Computed values

tetragonal Co2HfSi2 (space group I4/mmm) was studied in SG4, where its average DOS within approximately ±0.4 eV of the Fermi level equals 0.544 states/eV per atom.
tetragonal Sr4Zn (space group I4/mmm) was studied in vdW-DF3-opt1, where its average DOS within approximately ±0.4 eV of the Fermi level equals 1.116 states/eV per atom.
Within r2SCAN, a K-on-Hf substitution (KHf) in 1T-HfTe2 (space group P-3m1) (1 in 9) is found to have an average DOS within approximately ±0.4 eV of the Fermi level of 0.344 states/eV per atom.
A neutral In vacancy defect (VIn) in rhombohedral Sc4IrCu2In (space group R-3m) (32-atom cell) was studied in HSE06, where its average DOS within approximately ±0.4 eV of the Fermi level equals 0.480 states/eV per atom.
Within GFN1-xTB (tight binding), a neutral C vacancy defect (VC) (site 4 of 4) in trigonal Ge7SiC4 (space group P3m1) (36-atom cell) is found to have an average DOS within approximately ±0.4 eV of the Fermi level of 0.203 states/eV per atom.
Within rev-vdW-DF2, monoclinic Hf2Te3Se (space group Pm) is found to have an average DOS within approximately ±0.4 eV of the Fermi level of 0.244 states/eV per atom and an enthalpy of mixing ΔH_mix from the R-3m end members HfSe2 and HfTe2 of 6.436 meV/atom.
Within PBEsol, a neutral Cu self-interstitial (Cu(i)) in hexagonal CaY2Cu6 (space group P6/mmm) (27-atom cell) is found to have an average DOS within approximately ±0.4 eV of the Fermi level of 0.571 states/eV per atom.
trigonal VMo2CrN4 (space group P3m1) was studied in PBEsol, where its average DOS within approximately ±0.4 eV of the Fermi level equals 0.430 states/eV per atom.
Within optB88-vdW, a P-on-Se substitution (PSe) (site 2 of 2) in trigonal Zr3S3Se2Te (space group P3m1) (25% P) is found to have an average DOS within approximately ±0.4 eV of the Fermi level of 0.226 states/eV per atom.
A neutral Co vacancy defect (VCo) in tetragonal Fe2Co (space group I4/mmm) (27-atom cell) was studied in r2SCAN, where its average DOS within approximately ±0.4 eV of the Fermi level equals 0.394 states/eV per atom, its spin polarisation in the vicinity of the Fermi level equals -34.41 %, its cell spin magnetic moment equals 65.51 Bohr magnetons and its largest atomic spin magnetic moment equals 3.037 Bohr magnetons.
Within r²SCAN+SOC, neutral interstitial C (C(i)) in monoclinic Ba3Pt7Sn2 (space group C2/m) (36-atom cell) is found to have an average DOS within approximately ±0.4 eV of the Fermi level of 0.379 states/eV per atom.
Within rev-vdW-DF2, monoclinic TiSn2PtS8 (space group P2/m) is found to have an average DOS within approximately ±0.4 eV of the Fermi level of 0.212 states/eV per atom.
Within PBEsol, a Ru-on-Au substitution (RuAu) in fluorite-type AuAl2 (1 in 8) is found to have an average DOS within approximately ±0.4 eV of the Fermi level of 0.354 states/eV per atom.
A neutral Ta-on-Nb antisite in TiTa2NbC4 (space group P4/mmm) (32-atom cell) was studied in PBEsol, where its average DOS within approximately ±0.4 eV of the Fermi level equals 0.313 states/eV per atom.
An As-on-Ge substitution (AsGe) in cubic SnCoGe (space group F-43m) (1 in 8) was studied in PBEsol, where its average DOS within approximately ±0.4 eV of the Fermi level equals 0.528 states/eV per atom.
A Sc-on-Hf substitution (ScHf) in tetragonal HfTiGa2 (space group P4/mmm) (1 in 8) was studied in r2SCAN, where its average DOS within approximately ±0.4 eV of the Fermi level equals 0.631 states/eV per atom.
Within r2SCAN, an O-on-N substitution (ON) in trigonal ZrNbCN (space group P3m1) (11.1% O) is found to have an average DOS within approximately ±0.4 eV of the Fermi level of 0.250 states/eV per atom.
Ir4ZnSn7 (space group Amm2) (middle pair) was studied in vdW-DF3-opt1, where its average DOS within approximately ±0.4 eV of the Fermi level equals 0.517 states/eV per atom.
Within HSE06, monoclinic ZrTi3Pt4Si4 (space group Pm) is found to have an average DOS within approximately ±0.4 eV of the Fermi level of 0.202 states/eV per atom.
Within r2SCAN, tetragonal SrCu2Si2 (space group I4/mmm) is found to have an average DOS within approximately ±0.4 eV of the Fermi level of 0.319 states/eV per atom.
Within r²SCAN+D3(BJ), Ti substituting for Ta (site 2 of 3) in TaSe2 (space group P-6m2) (1 in 16) (remark: doubtful: the cells may differ in a second way, such as a distortion that only some of them made, so their differences needn't come from the stated change) is found to have an average DOS within approximately ±0.4 eV of the Fermi level of 0.557 states/eV per atom.
A neutral C vacancy defect (Va(C)) in hexagonal MgV4AlC2 (space group P-6m2) (32-atom cell) was studied in PBEsol, where its average DOS within approximately ±0.4 eV of the Fermi level equals 0.761 states/eV per atom.
Within r2SCAN, neutral antisite Ti on the Co sublattice (TiCo) (site 4 of 4) in orthorhombic TiTa2NbCo8 (space group Pmm2) (24-atom cell) (remark: doubtful) is found to have an average DOS within approximately ±0.4 eV of the Fermi level of 1.098 states/eV per atom, a spin polarisation in the vicinity of the Fermi level of -3.58 %, a cell spin magnetic moment of 20.11 Bohr magnetons and a largest atomic spin magnetic moment of 1.576 Bohr magnetons.
Within PBEsol, a Ga-on-Pd substitution (GaPd) (site 1 of 4) in keithconnite (Pd20Te7) (1 in 20) is found to have an average DOS within approximately ±0.4 eV of the Fermi level of 0.427 states/eV per atom.